First-principles data

Formula & Case & Theory & Remark & Interstitial-solute segregation energy to the TiN fracture surface from bulk tungsten (negative for favorable segregation) [eV] \\
\hline
interfacial C at coincident W(001)/TiN(001) & A = 0.80 nm² per solute, coincidence lattice of 8:9 surface meshes, azimuthal rotation 45°, TiN strained by -0.2% and -0.2% & DFT-r2SCAN & not checked against measurements; an idealized interface, with no sites tried inside the TiN & 0.09 \\